First-principles data

Ca2Pd6BAs (space group Pmmn) was studied in r2SCAN meta-GGA, where its quadrupole coupling size (B) equals 0.275 MHz, its highest NQR line (B) equals 0.138 MHz, its field gradient Vzz (As) equals -7.38 ×10²¹ V/m², its field gradient's asymmetry (As) equals 0.37, its quadrupole coupling size (As) equals 55.5 MHz and its highest NQR line (As) equals 28.4 MHz.

LaRhCuSn$_{2}$ (space group P4/nmm, no. 129) was studied in r2SCAN meta-GGA, where its resistivity times mean free path along worst axis equals 22.9 ×10⁻¹⁶ Ω m².

Within r2SCAN+rVV10, Cs$_{2}$Li$_{2}$TiSe$_{4}$ (space group C222, no. 21) is found to have a hole mass (along c) of 0.94 m_e, a hole mass (along b) of 0.97 m_e and a hole mass (along a) of 1.5 m_e.

Within r2SCAN meta-GGA, Sc$_{2}$Mn$_{2}$Ga$_{2}$C (space group C2/m, no. 12) is found to have a bulk modulus of 92 GPa.

NbSeI (space group R3m, no. 160) was studied in r2SCAN+rVV10, where its magnetic moment equals 0.2 μB per atom.

R1 phase of Au$_{3}$Zn was studied in r2SCAN meta-GGA, where its mean Bader charge (Au) equals -0.23 e and its mean Bader charge (Zn) equals 0.69 e.

SrZnPH (space group P4/nmm, no. 129) was studied in r2SCAN meta-GGA, where its nearest neighbours (Sr–H) equals 2.45 Å and its nearest neighbours (Zn–P) equals 2.48 Å.

Hf$_{4}$GaBi (space group I422, no. 97) was studied in r2SCAN meta-GGA, where its colour CIELAB (L*) equals 73, its colour CIELAB (a*) equals 1, its colour CIELAB (b*) equals -1 and its colour CIELAB (C*) equals 2.